Q: What does PBE+D3(BJ) give for P substituting for Si (site 8 of 8) in Si8C7Ge (Pm) (12.5% P) (remark: doubtful)?
A: The electronic DOS in a window of about ±0.4 eV centered on the Fermi energy is 0.172 states/eV per atom.